When the reaction O-[C4H12NSi]* + Ru(EtCp)2 → O-Ru(EtCp)* + [C4H12NSi]EtCp (Ru(EtCp)2 = bis(ethylcyclopentadienyl)ruthenium) at a full inhibitor layer of bis(dimethylamino)dimethylsilane (bound by SiMe2(NMe2)2 + H* → SiC4H12N* + C2H7N; 1.8 per nm²), less one molecule per cell, on OH-terminated amorphous Al₂O₃ (7.2 OH nm⁻²) (at a gas pressure of 10 Pa, in a 1.11 nm² simulation cell) is calculated with transition-state theory on HSE06-D3(BJ)//r2SCAN+rVV10 (remark: not checked against measurements; a higher saddle may lie on the way; from a constrained structure, not a true saddle; one patch of a glass that a learned potential made; the slab has a lower form; with estimated vibrations), the log10 of the forward rate constant from the adsorbed state (s⁻¹) at 250 °C is -31.1.